Computed values

* YSi2Ge2 [P-3m1]: PBEsol ρλ product along [001] 15.27 10⁻¹⁶ Ω m²
* La$_3$YIn$_4$S$_{12}$ [Pm]: PBEsol average high-frequency dielectric constant 8.694, zero-frequency electronic refractive index (directional average) 2.949
* Rb2ZrClI2Br3 [Fmm2]: mBEEF (remark: doubtful: the cell and its end members may not have kept one structure) excess enthalpy over a mechanical mixture of I4mm Rb$_2$ZrClBr$_5$ and I4mm Rb$_2$ZrClI$_5$ 2.619 meV/atom
* CsCuTe [P6$_3$/mmc]: PBEsol B$_0$ 32 GPa
* IrRhZnAl [F-43m], -0.8% biaxial strain in the (110) plane: r2SCAN DOS near E$_F$ (about ±0.2 eV) 0.234 states/eV per atom, Fermi velocity averaged over the Fermi surface 9.715 10⁵ m/s, total energy per atom referenced to zero strain 2.334 meV/atom, mean in-plane normal stress in the tension-positive convention -3.576 GPa
* BaEu4Mg [P4/mmm]: PET-OMat-S (machine-learned potential) G$_{VRH}$ 8.15 GPa, Hill-averaged Young's modulus 19.74 GPa, elastic tensor component C$_{11}$ 22.58 GPa, elastic tensor component C$_{12}$ 3.04 GPa, elastic tensor component C$_{13}$ 9.20 GPa, elastic tensor component C$_{33}$ 14.45 GPa
* Rb$_2$YScSe$_4$ [P2/m], uniaxial [001] strain of +2.4%: PET-OMAD-S (machine-learned potential) total energy per atom referenced to zero strain 2.968 meV/atom, stress along the uniaxial loading direction (positive for tension) 1.390 GPa
* TaZrMoS$_6$ [P3m1]: LDA (remark: doubtful: it includes the strain energy of another functional's geometry) heat of formation -1.17 eV per atom